Q: What does PET-OMat-S (machine-learned potential) give for Ni5Ge in C2/m?
A: The compression modulus is 189 GPa.

Q: What does GGA-PBEsol give for Pb$_{4}$Cd$_{3}$SeTe$_{6}$ in C2/m, No. 12?
A: The compression modulus is 50 GPa.

Task: estimate the HSE result for NaAg$_{3}$ZrSe$_{3}$S in R3m, No. 160.
Answer: compression modulus 29 GPa

Q: What does HSE give for Al2Si2SO5 in Cm?
A: The compression modulus is 143 GPa.

Q: What does PET-OMAD-S (machine-learned potential) give for SrCa2Te3 in P-3m1?
A: The compression modulus is 35 GPa.

Task: estimate the HSE result for FrAgSnCl$_{2}$F$_{4}$ in C2, No. 5.
Answer: compression modulus 14 GPa

Task: estimate the r²SCAN result for CsRbAg$_{6}$TeS$_{3}$ in Cm, No. 8.
Answer: compression modulus 13 GPa

Task: estimate the GGA-PBEsol result for Fe$_{3}$GaAl$_{2}$ in P4/mmm, No. 123.
Answer: compression modulus 192 GPa

Q: What does HSE give for Cu$_{3}$ScIn$_{2}$O$_{6}$ in C2/m, No. 12?
A: The compression modulus is 140 GPa.

Task: estimate the GFN1-xTB (tight binding) result for Al$_{3}$GaNPAs$_{2}$ in Cm, No. 8.
Answer: compression modulus 71 GPa

Task: estimate the GGA-PBEsol result for InAl$_{4}$P$_{5}$ in I$\bar{4}$, No. 82.
Answer: compression modulus 83 GPa

Q: What does PET-OMat-S (machine-learned potential) give for ZrNiGe in P6$_{3}$mc, No. 186?
A: The compression modulus is 140 GPa.

Task: estimate the SevenNet-0 (machine-learned potential) result for NaBGeO$_{4}$ in I$\bar{4}$, No. 82.
Answer: compression modulus 82 GPa

Task: estimate the GGA-PBEsol result for Mg$_{2}$Hf$_{2}$Ti in I4/mmm, No. 139.
Answer: compression modulus 72 GPa

Q: What does GGA-PBEsol give for WRh$_{2}$Al in P4/mmm, No. 123?
A: The compression modulus is 263 GPa.

Q: What does GGA-PBEsol give for ScInAl$_{2}$N$_{4}$ in R$\bar{3}$m, No. 166?
A: The compression modulus is 223 GPa.

Task: estimate the GGA-PBEsol result for BeCuAgCl4 in I-4.
Answer: compression modulus 26 GPa

Q: What does GGA-PBEsol give for VPd in Pnma?
A: The compression modulus is 217 GPa.

Task: estimate the PET-OMat-S (machine-learned potential) result for Nb$_{2}$Cr$_{3}$Si in P6$_{3}$/mmc, No. 194.
Answer: compression modulus 219 GPa

Q: What does HISS give for ZrPtNi4 in F-43m?
A: The compression modulus is 225 GPa.

Task: estimate the PET-OMat-S (machine-learned potential) result for CoNiCu$_{2}$ in R3m, No. 160.
Answer: compression modulus 168 GPa

Q: What does r²SCAN give for In$_{4}$PAsBi$_{2}$ in Amm2, No. 38?
A: The compression modulus is 47 GPa.

Task: estimate the GGA-PBEsol result for BaGa$_{4}$O$_{7}$ in Pmn2$_{1}$, No. 31.
Answer: compression modulus 34 GPa

Q: What does GGA-PBEsol give for Mn5Fe2Ni3 in P4/mmm?
A: The compression modulus is 190 GPa.